Formula  System  Theory  Remark  Core-level Co 2p3/2 binding energy (from the Fermi level, calibrated to one measured line) [eV]
clean (0001) surface of cobalt  surface Co atom (bonded to 9 Co, and to O of the adsorbate; level with the adsorbate-free surface's top heavy atom; one of 3 alike) beside the adsorbed product of the step MoOCl4 → MoOCl3* + Cl*, at a coverage of 1.19/nm²  RPBE ΔSCF on r2SCAN+rVV10 geometries  its lab check passed, but had no case like this; its calibration, in a metal, may not carry over; the product may have lower forms; about the mean of a spin-split line  778.20